DFT results

MgLa2GaN in P4/mmm, no. 123 by PBEsol => volume 22 Å³ per atom
YCuTe2 in P2/m, no. 10 by r2SCAN => formation energy -1.1 eV per atom
CrB2 in P63/mmc by r2SCAN-L => density of states within about 0.4 eV of the Fermi level 0.389 states/eV per atom
Y2Si3N6 in C2/m, no. 12 by vdW-DF-C09 => formation energy -1.4 eV per atom